Simulation summary

LDA on r2SCAN+rVV10 geometries predicts that an isolated slab with 8 metal-atom layers built from bulk P42/nmc HfO2 in the (112) orientation (indexed on a 3.6 × 3.6 × 5.2 Å cell, with 3 H2O taken up on each face per 36 Å² cell) (remark: not checked against measurements; it may have no barrier to the lower form; only metastable) has an E − E_ref (ref.: bulk monoclinic P21/c with isolated H2O at 0 K) of -0.1 meV per cation.
r2SCAN+rVV10 predicts that a freestanding (010)-oriented monoclinic Hf0.5Zr0.5O2 (P21/c) thin film with a thickness of 6 cation layers (Hf and Zr in alternate planes, with 2 H2O taken up on each face per 27 Å² cell) (remark: not checked against measurements) has an E − E_ref (ref.: bulk monoclinic P21/c with isolated H2O at 0 K) of -44.9 meV per cation.
one-shot HSE06 on r2SCAN+rVV10 orbitals and geometries gives a freestanding (-101)-oriented monoclinic ZrO2 (P21/c) thin film with a thickness of 8 cation layers (with 4 H2O taken up on each face per 35 Å² cell) (remark: not checked against measurements) an E − E_ref (ref.: bulk monoclinic P21/c with isolated H2O at 0 K) of -105.1 meV per cation.